substitutional hafnium (Hf_In) near the interface in an amorphous HfO2-on-In2O3 stack, both layers amorphous, layer: amorphous In2O3, distance from interface 1: 1.6 Å, bonded atoms: 6 O by DFT (r2SCAN) (remark: one site in one model; shallow levels aren't counted) => thermodynamically stable charge state for all Fermi levels in the gap of amorphous In2O3 1 e